Calculated properties

[PBE0-D3(BJ) on r2SCAN+rVV10 geometries] amorphous MgAl2O4, one He atom, at one cell's lowest site, centred 2.47 Å from the nearest atom of the undisturbed glass, closest contact He to Al 2.49 Å (remark: not checked against measurements; a learned potential made the glass): E(host + dissolved gas) − E(host) − E(free gas) = 0.22 eV
[PBEsol on r2SCAN geometries] Ni2Al3 [P-3m1], Pd on Ni's site, rich limits set by the pure elements or spontaneous vacancies, ignoring other compounds (remark: not checked against measurements): solution energy of Pd under Ni-rich conditions, relative to bulk Pd = -0.22 eV, solution energy of Pd under Al-rich conditions, relative to bulk Pd = -1.77 eV
[PBEsol on r2SCAN geometries] trimolybdenum silicide [Pm-3n, cubic], Be-for-Si substitution (remark: not checked against measurements): heat of solution of beryllium (references: bulk Be and bulk Si) = 1.08 eV
[RPBE on r2SCAN geometries] cobalt disilicide [Fm-3m, cubic], Rh-for-Si substitution (remark: not checked against measurements): heat of solution of rhodium (references: bulk Rh and bulk Si) = 0.65 eV
[RPBE on rescaled r2SCAN geometries] Pd2Si [P-62m], Cl trapped at a vacancy of Si, the lowest of the inequivalent Si sites, Cl next to 9 Pd, including the vacancy's formation, Cl taken from HCl with release of H2, removed Si referred to the pure element (remark: not checked against measurements): solution energy E_sol excluding zero-point energy = 3.38 eV, ZPE-corrected solution energy (ZPE from r2SCAN) = 3.37 eV
[RPBE on rescaled r2SCAN geometries] niobium metal [Im-3m, cubic], Cl at an interstitial site, most stable site, Cl next to 6 Nb, Cl taken from Cl2 gas (remark: not checked against measurements): solution energy E_sol excluding zero-point energy = 1.41 eV, ZPE-corrected solution energy (ZPE from r2SCAN) = 1.46 eV
[DFT-r2SCAN] MoN [Pnma], Bi on N's site (remark: not checked against measurements; the perfect host can distort, which makes this less sure): solution energy of Bi relative to bulk Bi and N2 = 11.29 eV
[optB86b-vdW on r2SCAN geometries] WSi2 [I4/mmm], V on Si's site, rich limits set by the pure elements or spontaneous vacancies, ignoring other compounds (remark: not checked against measurements; may not be converged with the cell's size): solution energy of V under W-rich conditions, relative to bulk V = 1.33 eV, solution energy of V under Si-rich conditions, relative to bulk V = 1.79 eV
[DFT-r2SCAN] zirconium diboride [P6/mmm, hexagonal], Re at an interstitial site (remark: not checked against measurements; may not be converged with the cell's size; it pushes an atom of B off its site): solution energy of Re relative to bulk Re = 10.88 eV
[RPBE on r2SCAN geometries] V2N [P-31m], Be on V's site (remark: not checked against measurements): heat of solution of beryllium (references: bulk Be and bulk V) = 1.71 eV
[RPBE on r2SCAN geometries] titanium disilicide [Fddd, orthorhombic], Re-for-Ti substitution (remark: not checked against measurements): heat of solution of rhenium (references: bulk Re and bulk Ti) = 0.48 eV
[RPBE on r2SCAN geometries] yttrium interstitial in amorphous TiN, relaxed from the largest voids, mean over sites (remark: not checked against measurements; a learned potential made the glass; an estimate, as the glass settled further at some sites): solution energy referenced to bulk Y = -0.13 eV
[DFT-r2SCAN] iridium monosilicide [Pnma, orthorhombic], Be at an interstitial site (remark: not checked against measurements): solution energy of Be relative to bulk Be = -0.10 eV
[DFT-r2SCAN] niobium mononitride [P-6m2, hexagonal], Rh-for-N substitution, rich limits set by the pure elements or spontaneous vacancies, ignoring other compounds (remark: not checked against measurements): solution energy of Rh under Nb-rich conditions, relative to bulk Rh = 6.20 eV, solution energy of Rh under N-rich conditions, relative to bulk Rh = 8.86 eV
[PBEsol on r2SCAN geometries] Ta4N3 [I4/mmm], interstitial Au, vacancy-ordered rock-salt structure (remark: not checked against measurements): solution energy of Au relative to bulk Au = 5.86 eV
[r2SCAN+rVV10 on r2SCAN geometries] interstitial Hf atom in amorphous hydrogenated silicon nitride, a-SiN:H, containing 20 at.% H, charge +1, Fermi level at mid-gap, mean over cells' lowest sites (remark: not checked against measurements; the glass is a bond-switching model; charge or spin leaves the guest in some cells; the glass settled further in some cells): solution energy referenced to bulk Hf = 0.52 eV, solution energy relative to a free Hf atom = -6.16 eV
[optB86b-vdW on r2SCAN geometries] nickel disilicide [Fm-3m, cubic], Mo at an interstitial site (remark: not checked against measurements): solution energy of Mo relative to bulk Mo = 0.10 eV
[r2SCAN+rVV10 on rescaled r2SCAN geometries] Ta4N5 [I4/m, tetragonal], O at an interstitial site, most stable site, O next to 3 Ta and 4 N, O taken from O2 gas (remark: not checked against measurements): solution energy E_sol excluding zero-point energy = 0.48 eV, ZPE-corrected solution energy (ZPE from r2SCAN) = 0.55 eV
[RPBE on r2SCAN geometries] Ni3Si [Pm-3m], interstitial Ga (remark: not checked against measurements; it pushes an atom of Si off its site): solution energy of Ga relative to bulk Ga = 3.02 eV
[DD-PBE0 on r2SCAN geometries] gold interstitial in amorphous Si2N2O, charge 0, mean over cells' lowest sites (remark: not checked against measurements; a learned potential made the glass; charge or spin leaves the guest in some cells): solution energy relative to a free Au atom = -0.18 eV
[RPBE on r2SCAN geometries] molybdenum monocarbide [P-6m2, hexagonal], Ni-for-Mo substitution, rich limits set by the pure elements or spontaneous vacancies, ignoring other compounds (remark: not checked against measurements): solution energy of Ni under Mo-rich conditions, relative to bulk Ni = 2.90 eV, solution energy of Ni under C-rich conditions, relative to bulk Ni = 2.53 eV
[RPBE on rescaled r2SCAN geometries] OsAl [Pm-3m, cubic], Br at an interstitial site, most stable site, Br next to 2 Al and 4 Os, Br taken from HBr with release of H2 (remark: not checked against measurements; the small cell strains the interstitial, raising its energy): solution energy E_sol excluding zero-point energy = 8.68 eV, ZPE-corrected solution energy (ZPE from r2SCAN) = 8.70 eV
[PBEsol on r2SCAN geometries] interstitial Be impurity in carbon-doped silicon oxide (SiCOH) with 2 CH3 per 3 Si, charge 0, mean over cells' lowest sites (remark: not checked against measurements; the glass is a bond-switching model): solution energy referenced to bulk Be = 0.99 eV, solution energy relative to a free Be atom = -2.99 eV
[DFT-r2SCAN] purple gold [Fm-3m, cubic], Re-for-Al substitution (remark: not checked against measurements): heat of solution of rhenium (references: bulk Re and bulk Al) = 3.37 eV
[PBEsol on r2SCAN geometries] RuTi [Pm-3m, cubic], Na-for-Ti substitution (remark: not checked against measurements; may not be converged with the cell's size): heat of solution of sodium (references: bulk Na and bulk Ti) = 3.51 eV
[DFT-r2SCAN] Ta2AlC [P6_3/mmc, hexagonal], one Cl atom captured by the Ta monovacancy, Cl next to 3 Al and 1 Ta, including the vacancy's formation, Cl taken from Cl2 gas, removed Ta referred to the pure element (remark: not checked against measurements): solution energy E_sol excluding zero-point energy = 3.79 eV, dissolution energy including zero-point vibrational energy = 3.82 eV
[optB86b-vdW on r2SCAN geometries] ditantalum nitride [P-31m, trigonal], In at an interstitial site (remark: not checked against measurements): solution energy of In relative to bulk In = 8.94 eV
[DFT-r2SCAN] lithium interstitial in amorphous Cu50Ta50, relaxed from the largest voids, mean over sites (remark: not checked against measurements; a learned potential made the glass): solution energy referenced to bulk Li = 0.58 eV, E_sol at the TS of the minimum-barrier hop (vs. bulk Li) = 1.50 eV
[RPBE on r2SCAN geometries] IrAl [Pm-3m, cubic], Pt-for-Al substitution (remark: not checked against measurements; may not be converged with the cell's size): heat of solution of platinum (references: bulk Pt and bulk Al) = 2.38 eV
[r2SCAN+rVV10 on r2SCAN geometries] interstitial Sc in porous organosilicate glass (SiCOH) (methyl:Si ratio 2:3), charge +1, Fermi level at mid-gap, mean over cells' lowest sites (remark: not checked against measurements; the glass is a bond-switching model): solution energy referenced to bulk Sc = -0.56 eV, solution energy relative to a free Sc atom = -4.76 eV
[r2SCAN+rVV10 on rescaled r2SCAN geometries] Ti2AlN [P6_3/mmc, hexagonal], one B atom captured by the Ti monovacancy, B next to 4 Al and 5 Ti, one Al atom moved from its own site to a site of Ti, including the vacancy's formation, B taken from B2H6 with release of H2, removed Ti referred to the pure element (remark: not checked against measurements): solution energy E_sol excluding zero-point energy = 4.26 eV, ZPE-corrected solution energy (ZPE from r2SCAN) = 3.86 eV
[PBEsol on r2SCAN geometries] TaB2 [P6/mmm], Nb on Ta's site (remark: not checked against measurements): heat of solution of niobium (references: bulk Nb and bulk Ta) = -0.26 eV